DFT results

At the r2SCAN-D4/SMD//B3LYP-D4 level, HF2⁻-mediated aqueous cleavage of the Si-O bond, deposited-SiO2 cluster model Si(OH)3-OC(O)CH3 (1 M etchant, 3 more waters treated explicitly, associative channel) (remark: this method missed its lab check) shows an effective activation Gibbs energy at 25 °C (maximum rise above the lowest preceding minimum, reactants included) of 20.6 kJ/mol and a per-bond log10 TST rate (rate in s⁻¹) for 1 M etchant at T = 25 °C of 9.2.

According to HSE06 ΔSCF on r2SCAN+rVV10 geometries, a Sb atom (in Br2Sb; bonded to 2 Br, and to O of the surface) of the adsorbed product of the step O-H* + SbBr3 → O-SbBr2* + HBr on hydroxylated α-cristobalite SiO2(101) (single silanols, 4.9 OH/nm²) (adsorbed at an areal density of 0.61/nm²) (remark: its lab check passed, but had no case like this; its calibration, in a metal, may not carry over; the product may have lower forms; less sure, as electrons probably drifted into a level that the hole pulls down) has a Sb 3d5/2 BE (vs. E_vac of the adsorbate-free surface, one-point calibration to experiment) of 536.64 eV.

According to r2SCAN, an O atom (bonded to 2 Ga and 1 Zn; 1.77 Å from the defect) at interstitial H (charge +1; as a hydroxyl; nearest metals Zn at 2.3 Å, Zn at 2.4 Å, Zn at 2.5 Å, Ga at 2.8 Å and Zn at 2.8 Å) in amorphous indium gallium zinc oxide with an atomic ratio of In:Ga:Zn = 1:3:6 (remark: such values missed their lab check; a learned potential made the glass) has an oxygen-17 quadrupolar coupling C_Q of -3.10 MHz and an asymmetry parameter η of the electric field gradient tensor of 0.87.

According to HSE06, an O vacancy with added 2 H near the interface of amorphous ZrO2 on amorphous Al2O3 (0.1 Å into the amorphous Al2O3 from interface 1) (remark: one site in one model) has a net spin moment of the cell at charge +1 of 1 μ_B and a largest atomic Hirshfeld spin population, on Zr, charge state +1 of 0.41 μ_B.